HSE06 ΔSCF on r2SCAN geometries run on monoclinic ZrO2 in P21/c, #14, defect pair of a Ge-for-Zr substitution and a Ge-for-Zr substitution, charge -2, atom: O with 1 Ge at 1.86 Å and 2 Zr at 2.20 to 2.24 Å, 1.9 Å from the defect (remark: such values missed their lab check) finished: core-level O 1s binding-energy shift (relative to the same site in the perfect crystal) = -0.60 eV, core-level O 1s binding-energy shift (relative to the mean over O's sites in the perfect crystal) = -0.35 eV
PBEsol ΔSCF on r2SCAN geometries run on Ti3AlC(001)/m-HfO2(001)/Ti3AlC(001) stack, O atom (bonded to 1 Al at 2.01 Å, 1 Ti at 2.03 Å and 2 Hf at 2.09 to 2.12 Å; 2.4 Å from the defect's centre; 1.5 Å into the monoclinic HfO2(001) from the electrode's outer plane) at interstitial H (1.8 Å into the monoclinic HfO2(001) from the electrode's outer plane) in a stack (remark: atoms' shifts narrowly missed their lab check; one small model of the interface; the stack's own moments are left out) finished: core-level O 1s binding-energy shift (relative to the same atom without the defect) = 0.32 eV, initial-state part of the O 1s shift (relative to the same atom without the defect) = 0.27 eV, final-state (screening) part of the O 1s shift (relative to the same atom without the defect) = 0.05 eV
HSE06 ΔSCF run on (001)-oriented monoclinic HfO2 on amorphous SiO2, O atom (bonded to 2 Si at 1.63 Å with an angle of 135°; 4.0 Å from the defect's centre; 4.5 Å into the amorphous SiO2 from the other interface) at interstitial H (charge +1; 6.7 Å into the amorphous SiO2 from the interface) in a stack (remark: atoms' shifts narrowly missed their lab check; one small model of the interface) finished: core-level O 1s binding-energy shift (relative to the same atom without the defect) = 0.78 eV
PBEsol ΔSCF on r2SCAN+rVV10 geometries run on hydroxylated anatase TiO2(001) slab with 4.7 terminally bound OH per nm² of surface, O atom (bonded to C, and to Ti of the surface) of intact adsorbed MeCHO, surface concentration Γ = 0.78 nm⁻² (remark: not checked against measurements; the real surface's full reconstruction is left out; at best metastable, as a reacted form is lower; less sure, as electrons probably drifted into a level that the hole pulls down) finished: core-level O 1s binding-energy shift (relative to O bonded to C in gaseous MeCHO) = -0.22 eV
PBEsol ΔSCF on HSE06 geometries run on a-Al2O3/a-InGaZnO4 stack, O atom (bonded to 1 Zn at 1.99 Å and 3 In at 2.15 to 2.22 Å; 3.2 Å from the defect's centre; 3.0 Å into the amorphous InGaZnO4 from the interface) at an O vacancy with added N (charge +1; 0.1 Å into the amorphous InGaZnO4 from the interface) in a stack (remark: atoms' shifts narrowly missed their lab check; one small model of the interface; includes a wider rearrangement of the stack) finished: core-level O 1s binding-energy shift (relative to the mean line inside the amorphous InGaZnO4 without the defect) = -0.08 eV, initial-state part of the O 1s shift (relative to the mean line inside the amorphous InGaZnO4 without the defect) = -0.02 eV, final-state (screening) part of the O 1s shift (relative to the mean line inside the amorphous InGaZnO4 without the defect) = -0.06 eV
HSE06 ΔSCF on r2SCAN geometries run on amorphous Ga-Zn mixed oxide with a molar Ga-to-Zn ratio of 1:5, O atom (neighbours Ga at 1.79 Å (which has 4 O), Ga at 1.83 Å (4 O), Zn at 2.12 Å (5 O)), sample 5, generated by quenching, no defect introduced (remark: not checked against measurements; a learned potential made the glass) finished: core-level O 1s binding-energy shift (relative to its element's mean in the defect-free film) = 0.33 eV
LAK ΔSCF on r2SCAN geometries run on Pt(111)/amorphous ZrO2/Pt(111) stack, O atom (bonded to 3 Zr at 2.04 to 2.16 Å; 4.5 Å into the amorphous ZrO2 from the electrode's outer plane) in a stack (remark: atoms' shifts narrowly missed their lab check; one small model of the interface; the shift's zero is unsure by a few tenths of an eV) finished: core-level O 1s binding-energy shift (relative to the mean line 3 to 5.5 Å from the metal in the amorphous ZrO2) = 0.08 eV
PBEsol ΔSCF on HSE06 geometries run on a-HfO2/a-InGaZnO4 stack, O atom (bonded to 1 In at 2.07 Å, 1 Hf at 2.07 Å and 2 Zn at 2.18 to 2.25 Å; bonded to the added Hf; 2.5 Å into the amorphous InGaZnO4 from the interface) at Hf on Ga's site with added H (charge +2; 2.3 Å into the amorphous InGaZnO4 from the interface) in a stack (remark: atoms' shifts narrowly missed their lab check; one small model of the interface; includes a wider rearrangement of the stack) finished: core-level O 1s binding-energy shift (relative to the mean line inside the amorphous InGaZnO4 without the defect) = 0.06 eV, initial-state part of the O 1s shift (relative to the mean line inside the amorphous InGaZnO4 without the defect) = 0.16 eV, final-state (screening) part of the O 1s shift (relative to the mean line inside the amorphous InGaZnO4 without the defect) = -0.10 eV
PBEsol ΔSCF on r2SCAN+rVV10 geometries run on hydroxyl-terminated beta-Ga2O3 (010) surface carrying 5.8 OH/nm² at terminal sites and 5.8 OH/nm² at bridging sites, O atom (in C2H6GaO3; bonded to O and Ga, and to Ga of the surface) of the adsorbed product of the step O-GaMe2* + O3 → O-GaMe(OOOMe)* (earlier: GaMe3 binds at O-H and loses Me as CH4), surface concentration Γ = 0.73 nm⁻² (remark: not checked against measurements; the product may have lower forms) finished: core-level O 1s binding-energy shift (relative to O bonded to O in gaseous O3) = -4.40 eV
r2SCAN ΔSCF on HSE06 geometries run on o-phase Hf0.5Zr0.5O2(100) on an amorphous SiO2 layer, O atom (bonded to 2 Zr at 2.06 to 2.22 Å and 2 Hf at 2.11 to 2.38 Å; 2.7 Å from the defect's centre; 2.9 Å into the orthorhombic Hf0.5Zr0.5O2 from the interface) at an O vacancy (charge +2; 4.5 Å into the orthorhombic Hf0.5Zr0.5O2 from the interface) in a stack (remark: atoms' shifts narrowly missed their lab check; one small model of the interface; the alloy is an ordered stand-in) finished: core-level O 1s binding-energy shift (relative to the mean line inside the orthorhombic Hf0.5Zr0.5O2 without the defect) = 0.66 eV
PBEsol ΔSCF on r2SCAN+rVV10 geometries run on a-HfO2 (6.7 F/nm²), O atom (bonded to H and C, and to Hf of the surface; donating an H bond to F) of intact adsorbed iPrOH, surface concentration Γ = 0.84 nm⁻² (remark: not checked against measurements; one small patch, and a learned potential made the glass; the surface is metastable, as it has a lower form; a bond of the surface opens) finished: core-level O 1s binding-energy shift (relative to O bonded to H and C in gaseous iPrOH) = 0.47 eV
r2SCAN ΔSCF run on α-Al2O3 in R-3c, Ga on Al's site next to La on Al's site, charge -2, atom: O with 2 Al at 1.77 to 1.86 Å and 1 La at 2.10 Å, 2.1 Å from the defect (remark: such values missed their lab check) finished: core-level O 1s binding-energy shift (relative to the perfect crystal) = -2.51 eV, initial-state part of the O 1s shift (relative to the perfect crystal) = -1.98 eV, final-state (screening) part of the O 1s shift (relative to the perfect crystal) = -0.53 eV
HSE06 ΔSCF on r2SCAN geometries run on amorphous InGaZnO4 cooled from the melt at 270 K/ps, O atom (neighbours Ga at 1.84 Å (which has 4 O), Zn at 1.99 Å (4 O), Zn at 2.04 Å (4 O); 1.84 Å from the defect) at an O vacancy with one H 4.0 Å away (charge +1; as H on metal; the missing O was bonded to 1 In and 2 Zn; the metals nearest to the vacant site are Zn at 1.8 Å, In at 2.2 Å, Zn at 2.3 Å, In at 2.8 Å and Ga at 3.1 Å) (remark: not checked against measurements; a learned potential made the glass; includes a lasting rearrangement of the glass; without the cell's charged background, about 0.2 eV higher per unit of positive charge) finished: core-level O 1s binding-energy shift (relative to its element's mean in the defect-free film) = 0.01 eV
LAK ΔSCF on r2SCAN geometries run on amorphous Ga-Zn mixed oxide with a molar Ga-to-Zn ratio of 1:2, O atom (neighbours Ga at 1.89 Å (which has 4 O), Ga at 1.90 Å (4 O), Zn at 2.07 Å (4 O)), sample 7, generated by quenching, no defect introduced (remark: not checked against measurements; a learned potential made the glass) finished: core-level O 1s binding-energy shift (relative to its element's mean in the defect-free film) = 0.29 eV
HSE06 ΔSCF on r2SCAN geometries run on amorphous In-Ga-Zn oxide (In:Ga:Zn = 3:2:1), O atom (of a hydroxyl; neighbours Ga at 1.97 Å (which has 5 O), In at 2.22 Å (6 O), In at 2.47 Å (6 O); H at 0.975 Å; 0.97 Å from the defect) at interstitial H (charge +1; as a hydroxyl; nearest metals Ga at 2.4 Å, In at 2.6 Å, Ga at 2.7 Å, Ga at 2.7 Å and In at 3.2 Å) (remark: a learned potential made the glass; without the cell's charged background, about 0.2 eV higher per unit of positive charge) finished: core-level O 1s binding-energy shift (relative to its element's mean in the defect-free film) = 1.50 eV
HSE06 ΔSCF on r2SCAN geometries run on low quartz (SiO2), defect pair of a Mg-for-Si substitution and Cu at an interstitial site, charge -1, atom: O with 1 Si at 1.58 Å, 1 Mg at 1.95 Å and 1 Cu at 1.98 Å, 2.0 Å from the defect (remark: such values missed their lab check) finished: core-level O 1s binding-energy shift (relative to the perfect crystal) = -2.54 eV
HSE06 ΔSCF run on amorphous HfO2 on amorphous Al2O3, O atom (bonded to 3 Hf at 2.05 to 2.14 Å; 5.1 Å from the defect's centre; 5.8 Å into the amorphous HfO2 from the other interface) at an O vacancy (charge 0; 5.1 Å into the amorphous HfO2 from the interface) in a stack (remark: atoms' shifts narrowly missed their lab check; one small model of the interface) finished: core-level O 1s binding-energy shift (relative to the same atom without the defect) = -0.04 eV
HSE06 ΔSCF on r2SCAN geometries run on amorphous InGaZnO_x (In/Ga/Zn molar ratio 2/1/2), O atom (neighbours Ga at 1.82 Å (which has 4 O), Zn at 2.01 Å (4 O), In at 2.28 Å (5 O), In at 2.46 Å (6 O); 3.28 Å from the defect) at an O vacancy (charge +2; the missing O was bonded to 3 In; nearest metals In at 2.3 Å, In at 2.4 Å, In at 2.5 Å, Zn at 3.2 Å and In at 3.4 Å) (remark: not checked against measurements; a learned potential made the glass; includes a lasting rearrangement of the glass; without the cell's charged background, about 0.2 eV higher per unit of positive charge) finished: core-level O 1s binding-energy shift (relative to its element's mean in the defect-free film) = 0.38 eV
r2SCAN ΔSCF run on amorphous InGaZnO_x (In/Ga/Zn molar ratio 1/3/6), O atom (neighbours Ga at 1.83 Å (which has 4 O), Zn at 1.98 Å (4 O), Zn at 2.02 Å (4 O), Zn at 2.27 Å (4 O); 2.4 Å from the defect) at interstitial H (charge -1; as H on metal; nearest metals Zn at 1.7 Å, Zn at 1.8 Å, Zn at 1.9 Å, Zn at 2.4 Å and Ga at 3.1 Å) (remark: not checked against measurements; a learned potential made the glass; usually not the lowest form at this charge; includes a lasting rearrangement of the glass; without the cell's charged background, about 0.2 eV higher per unit of positive charge) finished: core-level O 1s binding-energy shift (relative to its element's mean in the defect-free film) = -0.14 eV
r2SCAN ΔSCF run on amorphous InGaZnO_x (In/Ga/Zn molar ratio 1/4/1), O atom (neighbours Ga at 1.86 Å (which has 4 O), Ga at 1.94 Å (4 O), Zn at 2.07 Å (5 O), In at 2.35 Å (6 O); 3.4 Å from the defect) at an O vacancy holding one H (charge -1; as H on metal; the missing O was bonded to 1 In and 2 Ga; nearest metals In at 1.8 Å, Ga at 1.8 Å, Ga at 2.4 Å, Ga at 3.2 Å and Ga at 3.3 Å) (remark: not checked against measurements; a learned potential made the glass; metals trap two of the electrons, and in HSE06 such forms are almost never as stable as charge +1; without the cell's charged background, about 0.2 eV higher per unit of positive charge) finished: core-level O 1s binding-energy shift (relative to its element's mean in the defect-free film) = -0.04 eV
r2SCAN ΔSCF on r2SCAN+rVV10 geometries run on bare Al(111), O atom (in C5H7CuO2; bonded to C, and to Al of the surface) of the adsorbed product of the step Cu(acac)2 → Cu(acac)* + acac*, coverage 0.91 per nm² (remark: not checked against measurements; the product may have lower forms) finished: core-level O 1s binding-energy shift (relative to O bonded to 2 H in gaseous H2O, after adding the adsorbate-free surface's work function) = -3.80 eV, initial-state part of the O 1s shift (relative to O bonded to 2 H in gaseous H2O, after adding the adsorbate-free surface's work function) = 1.14 eV, final-state (screening) part of the O 1s shift (relative to O bonded to 2 H in gaseous H2O, after adding the adsorbate-free surface's work function) = -4.94 eV
PBEsol ΔSCF on HSE06 geometries run on (001)Si/SiO2 structure, O atom (bonded to 2 Si at 1.61 to 1.66 Å with an angle of 135°; 3.6 Å from the defect's centre; 0.5 Å into the Si from the interface) at a Si dangling bond (backed by three Si, a model of the Pb1 centre) with Sb in place of the Si (charge 0; 0.3 Å into the Si from the interface) in a stack (remark: atoms' shifts narrowly missed their lab check; one small model of the interface; includes this model's interface dipole) finished: core-level O 1s binding-energy shift (relative to the mean line inside the amorphous SiO2 without the defect) = -1.45 eV, initial-state part of the O 1s shift (relative to the mean line inside the amorphous SiO2 without the defect) = -0.10 eV, final-state (screening) part of the O 1s shift (relative to the mean line inside the amorphous SiO2 without the defect) = -1.35 eV
r2SCAN ΔSCF on r2SCAN+rVV10 geometries run on pristine AlN (10-10) facet, O atom (in C4H10AlO; bonded to C and Al, and to Al of the surface) of reacted AlMe2(OiPr) (split into C4H10AlO (on Al and N) and CH3 (on Al)), surface concentration Γ = 0.59 nm⁻² (remark: not checked against measurements; other products may be lower) finished: core-level O 1s binding-energy shift (relative to O bonded to C and Al in gaseous AlMe2(OiPr)) = 0.42 eV, initial-state part of the O 1s shift (relative to O bonded to C and Al in gaseous AlMe2(OiPr)) = 1.80 eV, final-state (screening) part of the O 1s shift (relative to O bonded to C and Al in gaseous AlMe2(OiPr)) = -1.38 eV
r2SCAN ΔSCF on HSE06 geometries run on a-Al2O3/a-SiO2 stack, O atom (bonded to 3 Al at 1.76 to 1.92 Å; 2.5 Å from the defect's centre; 3.7 Å into the amorphous Al2O3 from the other interface) at interstitial H (charge -1; 5.4 Å into the amorphous Al2O3 from the interface) in a stack (remark: atoms' shifts narrowly missed their lab check; one small model of the interface; includes a wider rearrangement of the stack; atoms move off their sites) finished: core-level O 1s binding-energy shift (relative to the mean line inside the amorphous Al2O3 without the defect) = -0.85 eV